First-principles data

At the OFR2 level, Ir$_{4}$YCa [F$\bar{4}$3m] shows a V/N of 17.6 Å³/atom.
According to HSE06, Sr2SiO4 [I4/mmm] has a V/N of 11.9 Å³/atom.
According to PET-OMat-S (machine-learned potential), NiCoMo$_{2}$Ti$_{8}$ [I4/mmm] has a V/N of 15.4 Å³/atom.
According to r2SCAN+SOC, TiTa4 [R-3m] (-3.6% biaxial strain in the (0001) plane) has a V/N of 17.2 Å³/atom.